Q: What does RPBE give for a single Ru adatom at an A step (with a square microfacet), with Bi in every third site of its edge, of Ru(0001) (remark: the adatom is metastable, as it's lower once it enters or rearranges the surface; functionals disagree on its spin; the added element's arrangement is assumed)?
A: The energy at the lower step edge relative to the terrace is -1.020 eV.

Task: estimate the r²SCAN+rVV10 result for a single Rh adatom at an A step (with a square microfacet), with Al in every second site of its edge, of Rh(111) (remark: the slab's magnetism may be an artefact; the added element's arrangement is assumed).
Answer: energy at the lower step edge relative to the terrace -1.347 eV

Q: What does r²SCAN+rVV10 give for an isolated Co adatom at the A-type step (square microfacet) of Al(111) (remark: the adatom is metastable, as it's lower once it enters or rearranges the surface)?
A: The energy at the lower step edge relative to the terrace is -1.332 eV.

Task: estimate the RPBE result for a homoepitaxial Ag adatom at a close-packed step on Ag(100).
Answer: energy at the lower step edge relative to the terrace -0.166 eV

Task: estimate the r²SCAN+rVV10 result for an isolated Mo adatom at an In-alloyed close-packed step edge on Mo(110) (In in alternate edge sites) (remark: the adatom is metastable, as it's lower once it enters or rearranges the surface; the slab's magnetism may be an artefact; the added element's arrangement is assumed).
Answer: energy at the lower step edge relative to the terrace -0.655 eV

Task: estimate the r²SCAN+rVV10 result for a single Ir adatom at a close-packed step of fcc Co(100) (remark: the adatom is metastable, as it's lower once it enters or rearranges the surface).
Answer: energy at the lower step edge relative to the terrace -0.569 eV

Task: estimate the r²SCAN+rVV10 result for an isolated Co adatom at the A-type step (square microfacet) of Ni(111).
Answer: energy at the lower step edge relative to the terrace -0.987 eV

Q: What does RPBE give for Mn adatom at a close-packed Cu(100) step?
A: The energy at the lower step edge relative to the terrace is -0.430 eV.

Task: estimate the r²SCAN+rVV10 result for a lone W adatom on stepped Pt(111) at the B step (triangular microfacet) (remark: the adatom is metastable, as it's lower once it enters or rearranges the surface; the slab's magnetism may be an artefact).
Answer: energy at the lower step edge relative to the terrace -1.351 eV

Q: What does DFT (PBEsol) give for a lone iridium adatom at an A step on Ir(111) whose edge has bismuth in every second site (remark: the adatom is metastable, as it's lower once it enters or rearranges the surface; the added element's arrangement is assumed)?
A: The energy at the lower step edge relative to the terrace is -1.278 eV.

Q: What does DFT (PBEsol) give for a single Pd adatom at an A-type step on Pd(111)?
A: The energy at the lower step edge relative to the terrace is -0.859 eV.

Task: estimate the DFT (PBEsol) result for Ir adatom at a close-packed Ta(110) step.
Answer: energy at the lower step edge relative to the terrace -0.707 eV